compound  space group  system  functional  remark  electron affinity [eV]  experiment
ordered PbTe₀.₂₅S₀.₂₅Se₀.₅(100) slab  I4/mmm  t_film = 15.4 Å  DFT (PBEsol)  -  4.0  -
alpha-cristobalite SiO2  P41212  (100) surface, 10.1 Å film  r²SCAN+D4  -  4.5  SiO2 (amorphous): electron affinity = 0.9 eV (298 K)
phenacite-type Ge₃N₄(0001) slab  -  t_film = 7.7 Å  DFT (PBE)  -  5.2  -
1T-Se₂Sn  -  2D sheet, 4 ML  HSE06@PBE  -  5.1  Se2Sn (P-3m1): electron affinity = 5.18 eV (n-type)
tetragonal SiS2  I-42d  (110) surface, 9.7 Å film  r2SCAN meta-GGA  -  4.2  -
In2PAs  P3m1  (11-20) surface, 6.3 Å film  DFT (PBEsol)  -  4.3  -
ZnS  P42/mnm  (001) surface, 15.2 Å film  HSE06@PBE  -  3.3  ZnS (zincblende, F-43m): electron affinity = 3.9 eV
NbP(100) slab  I4₁md  t_film = 10.0 Å  HSE06 hybrid DFT  doubtful: the step to a band edge, which was taken from another method's bands, may not hold here  4.7  -
Al₃Ga₂InN₆(010) slab  Cm  t_film = 4.8 Å  DFT (PBEsol)  -  4.2  -
4H-SiC  P63mc  (10-10) surface, 8.0 Å film, hydrogen-capped  HSE06 hybrid DFT  -  1.9  -
BrRb(110) slab  Pm3̄m  t_film = 5.6 Å  HSE06@PBE  -  1.2  -
ordered GaTe₀.₁₂₅Se₀.₃₇₅S₀.₅  -  2D sheet  DFT (PBE)  doubtful  3.9  -